formula & symmetry & system & method & remark & result \\
\hline
orthorhombic Sb$_2$Se$_3$ & - & substitutional Rh on the Sb site, substitutional on Wyckoff letter c (multiplicity 4), selenium coordination number 5, mean neighbour distance 2.84 Å & HSE06 & this charge state isn't settled & distance from the Rh atom to its nearest neighbour, Se (charge -4) 2.42 Å; displacement of the Rh atom from the lattice site (charge -4) 1.88 Å \\
MgZn$_7$Se$_8$ & F$\bar{4}$3m & substitutional Rh on the Zn site, ordered alloy, Wyckoff position 4b, coordinated by 4 Se at an average distance of 2.47 Å & r2SCAN & - & distance from the Rh atom to its nearest neighbour, Se (charge +2) 2.42 Å; displacement of the Rh atom from the lattice site (charge +2) 0.00 Å; distance from the Rh atom to its nearest neighbour, Se (charge +1) 2.44 Å; displacement of the Rh atom from the lattice site (charge +1) 0.05 Å; distance from the Rh atom to its nearest neighbour, Se (charge 0) 2.53 Å; displacement of the Rh atom from the lattice site (charge 0) 0.02 Å \\
MgZn$_3$Se$_4$ & P$\bar{4}$3m & substitutional Rh on the Mg site, ordered alloy & HSE06 & - & distance from the Rh atom to its nearest neighbour, Se (charge -1) 2.48 Å; displacement of the Rh atom from the lattice site (charge -1) 0.26 Å \\
MgZnSe$_2$ & P$\bar{4}$m2 & substitutional Rh on the Mg site, ordered alloy & DD-RSH-CAM & - & distance from the Rh atom to its nearest neighbour, Se (charge -1) 2.54 Å; displacement of the Rh atom from the lattice site (charge -1) 0.29 Å \\